First-principles data

formula  space group  theory  remark  formation energy referenced to the R-3c phases of V2O3 and Ti2O3 [meV/atom]
TiVO3  No. 161  hybrid DFT (HSE06)  not the ground state; doubtful: it includes the strain energy of another functional's geometry  -59.85